DFT results

With scalar-relativistic CCSD(T), we obtain for an isolated pair of neutral H and Cs atoms (lowest electronic state found, classical scattering by the repulsive part of the potential, by centre-of-mass energy) (remark: not checked against measurements; less sure, as one determinant describes the pair poorly) a σMT(E = 1000 eV) of 0.222 Å² and a σMT(E = 3000 eV) of 0.0715 Å².
With RPBE, we obtain for Si substituting for Cu at the (101)[010] symmetric tilt grain boundary in θ-CuAl2 (one solute atom per 0.92 nm²) (remark: not checked against measurements; a lower structure of the clean boundary exists) an energy change on moving the solute from a substitutional site in bulk CuAl2 to the most stable segregation site of 0.09 eV.